Calculated properties

According to HSE06-D3(BJ)//r²SCAN+rVV10, the reaction MoCl5 → MoCl4* + Cl* at a full inhibitor layer of acetylacetone (enol) (bound by Hacac + OH* → C5H7O2* + H2O; 3.3 per nm²), less one molecule per cell, on amorphous HfO2 with 6.7×10¹⁴ OH/cm² (1.19 nm² of surface per supercell) (remark: not checked against measurements; one patch of a glass that a learned potential made; the inhibitors move aside, over an unknown barrier; the top may be a constrained point on the way into the layer) has an energy of the transition state with respect to the separated reactants of -0.59 eV and a change in transition-state energy on inhibition, inhibited minus uninhibited, most favourable site on each surface of 2.30 eV.